When ScIr2In in Fm-3m is calculated with DFT (LDA), the formation energy per atom is -0.64 eV atom⁻¹.
We ran MACE-MPA-0 (machine-learned potential) on SrLiSn intermetallic in P-6m2 and found that its formation energy per atom is -0.53 eV atom⁻¹.
We ran rSCAN on K2ZrTaN6 (potassium zirconium tantalum nitride) in Fm-3m (remark: doubtful: it includes the strain energy of another functional's geometry) and found that its formation energy per atom is 0.19 eV atom⁻¹.
When Pt10CuNi in P2/m is calculated with r2SCAN+rVV10 (remark: doubtful: it includes the strain energy of another functional's geometry), the formation energy per atom is -0.01 eV atom⁻¹.
We ran PET-OMAD-S (machine-learned potential) on CuPdAu7 intermetallic in P-31c and found that its formation energy per atom is -0.03 eV atom⁻¹.
When La2Rh4FeAs3 in P-4m2 is calculated with DFT-PBEsol, the formation energy per atom is -0.85 eV atom⁻¹.
When Fe3Co3Mn2 intermetallic in Fmmm is calculated with RPA@PBEsol (remark: doubtful: it includes the strain energy of another functional's geometry), the formation energy per atom is 0.01 eV atom⁻¹.
When WZnAl2 intermetallic in I4/mmm is calculated with MS-PBEl, the formation energy per atom is -0.12 eV atom⁻¹.
We ran TM on WTaMoNi5 intermetallic in Cm (remark: doubtful: it includes the strain energy of another functional's geometry) and found that its formation energy per atom is 0.00 eV atom⁻¹.
When Cu2Ni2Al5Si3 (copper nickel aluminum silicide) in Fmm2 is calculated with DFT-PBEsol, the formation energy per atom is -0.35 eV atom⁻¹.
When CoNiAg14 intermetallic in Cmmm is calculated with PET-OMat-S (machine-learned potential), the formation energy per atom is 0.13 eV atom⁻¹.
When Ba2CoZnN2 (barium cobalt zinc nitride) in Pmmm is calculated with DFT-r2SCAN (remark: doubtful: it includes the strain energy of another functional's geometry), the formation energy per atom is -0.41 eV atom⁻¹.